PBE0-D3(BJ) on r2SCAN+rVV10 geometries gives the reaction Si-CH3 + H2S → Si-SH + CH4 of one molecule with one Si-CH3 bond in organosilicate glass (SiCOH) with one methyl group to three Si (modelled as Si30C10O55H30) (at one 1.84 Å bond picked as typical, with the attacked Si bonded to 3 O and 1 C, and the leaving C to 3 H and 1 Si at angles of 110°, 111° and 111° to the bond) (remark: the same calculation in r2SCAN+rVV10 missed its lab check on reaction energies; the glass is a bond-switching model) a ΔE_rxn (vs. free molecule + empty glass, by-product removed to the gas phase, negative = favourable) of -0.62 eV.
RPBE + harmonic transition-state theory on rescaled r2SCAN geometries and vibrations predicts that B(i) diffusion in PtAl2 (Fm-3m) (B replacing Pt at rest, the Pt atom kicked out, gas reference B2H6 and H2 at 1 bar each, dilute, no compounds formed) (remark: not checked against measurements; the lowest interstitial has a host atom off its site, which may take a high barrier to reach; in the undisturbed crystal it would dissolve less, bind to vacancies much more strongly and perhaps move faster; reaching this path from the most stable site may cost more) has a log₁₀[Φ/(atoms m⁻¹ s⁻¹)] at 100 °C of -7.1 and a log₁₀[Φ/(atoms m⁻¹ s⁻¹)] at 400 °C of 8.7.